TiVGe2Si2 (space group F222), 1 + 1 superlattice; SevenNet-l3i5 (machine-learned potential); bulk elastic modulus: 135 GPa
GeBrI, sheet, two layers, turned 180°, I over Br; rev-vdW-DF2; binding energy per unit area between the two layers: 0.134 J/m2
tetragonal MnFeCo (space group No. 107); MEAM (force field); second-order elastic constant C44: 75.75 GPa; largest normal-mode wavenumber at the simulation cell's Brillouin-zone center: 246.7 1/cm
WS2, nanosheet; GGA-PBEsol; theoretical Eg (direct): 1.972 eV
tetragonal Cu2AgIn (space group No. 123); PBE+D4; formation energy from the elements: 0.04 eV per atom
Bi2SeTe2, sheet; r²SCAN (remark: doubtful); valence band maximum below the vacuum level: 6.09 eV
orthorhombic BaSrTi2O6 (space group No. 25), m/n superlattice, m = 1, n = 1; MACE-MPA-0 (machine-learned potential); average volume per atom: 12.9 Å³/atom
hexagonal TaSiC2 (space group No. 186); GGA-PBE; DOS within ~0.4 eV of EF: 0.334 states/eV per atom
orthorhombic Fe4Co2AgAu (space group No. 47), m/n superlattice, m = 1, n = 1; EAM (force field) (remark: doubtful: it relaxed to a cell whose proportions differ from the given one's by over 8%); bulk elastic modulus: 136 GPa
orthorhombic HfSnGeSiO8 (space group No. 35), m/n superlattice, m = 1, n = 1; PBE0; theoretical VBM–CBM gap: 4.78 eV
trigonal NaAlS2 (space group No. 156); SevenNet-l3i5 (machine-learned potential); formation energy from the elements: -0.99 eV per atom
tetragonal AlBSb2 (space group No. 115); GGA-PBEsol; average volume per atom: 23.3 Å³/atom
Bi2Se2Te, sheet, two layers, parallel, Se over Te; HSE06@PBE; theoretical Eg (direct): 1.295 eV
rhombohedral YInN2 (space group No. 166); LDA; density: 7.383 g/cm3; average nearest-neighbor distance: 2.351 angstrom; unit-cell parameter a: 3.380 angstrom; c lattice constant: 15.80 angstrom; mean interatomic distance between indium and its 6 nearest neighbouring atoms: 2.349 angstrom
triclinic Pd4BiAs2PBr4 (space group No. 1), m/n superlattice, m = 1, n = 1; r²SCAN (remark: doubtful: so small a gap may close between the k-points); theoretical VBM–CBM gap: 0.02 eV
InAlAsP (space group Pmm2); GGA-PBEsol; unit-cell parameter a: 4.065 angstrom; unit-cell parameter b: 4.092 angstrom; c lattice constant: 5.769 angstrom; density: 4.286 g/cm3; average nearest-neighbor distance: 2.450 angstrom; mean interatomic distance between arsenic and its 4 nearest neighbouring atoms: 2.530 angstrom
tetragonal Fe2Ni2Co (space group No. 83), m/n superlattice, m = 1, n = 1; SevenNet-l3i5 (machine-learned potential); formation energy from the elements: -0.09 eV per atom
orthorhombic HfZrN (space group No. 65), m/n superlattice, m = 1, n = 1; SevenNet-l3i5 (machine-learned potential); elastic Debye temperature θD: 316.7 K
monoclinic Cd3SSeTe (space group No. 8); PET-OMat-S (machine-learned potential); average volume per atom: 30.6 Å³/atom
NbSSe, nanosheet, bilayer, one layer rotated by 180°, Se directly above S; LDA; DOS within ~0.2 eV of EF: 0.903 states/eV per atom
orthorhombic Y2Ir2MgAl (space group No. 51), m/n superlattice, m = 2, n = 2; GGA-PBEsol; DOS within ~0.4 eV of EF: 0.646 states/eV per atom
ZrAsBr, nanosheet; LDA (remark: doubtful); CBM depth below vacuum: 3.87 eV
monoclinic Fe2MnNiB4 (space group No. 6), m/n superlattice, m = 1, n = 1; SevenNet-0 (machine-learned potential); bulk elastic modulus: 229 GPa
tetragonal Nb2CN (space group No. 129); LDA (remark: doubtful: it includes the strain energy of another functional's geometry); formation energy from the elements: -1.04 eV per atom
hexagonal Ta2NbVC4 (space group No. 187), m/n superlattice, m = 1, n = 1; SevenNet-l3i5 (machine-learned potential); average volume per atom: 11.2 Å³/atom
trigonal Ba2AgAuBi2 (space group No. 164), m/n superlattice, m = 2, n = 2; GGA-PBE; bulk elastic modulus: 36 GPa
CdMgZn2Se4 (space group P3m1); PBE+D3(BJ) (remark: doubtful: it includes the strain energy of another functional's geometry); formation energy from the elements: -0.75 eV per atom
ZrTe2, nanosheet, parallel-stacked bilayer, Te on top of Te; rev-vdW-DF2; DOS within ~0.2 eV of EF: 0.317 states/eV per atom
MnFeCoNi (space group Pmmn), 1 + 1 superlattice; GGA-PBE; magnetization M: 1.91 μB per atom; vs measured: MnFeCoNi (fcc, Fm-3m): saturation moment per atom 0.19 μB (as-cast, not at 0 K)
WSe2, nanosheet, parallel-stacked bilayer, Se on top of Se; r2SCAN+rVV10; valence band maximum below the vacuum level: 5.29 eV
Os (space group P63/mmc); GGA-PBEsol; unit-cell parameter a: 2.729 angstrom; c lattice constant: 4.311 angstrom; density: 22.72 g/cm3; average nearest-neighbor distance: 2.670 angstrom; mean interatomic distance between osmium and its 12 nearest neighbouring atoms: 2.700 angstrom; vs measured: a = 2.735, c = 4.318 Å (hcp), density 22.59 g/cm³ (hcp, 298 K)
InGaS2, nanosheet, untwisted bilayer, S facing a hollow of the other layer; HSE06@PBE; theoretical VBM–CBM gap: 2.21 eV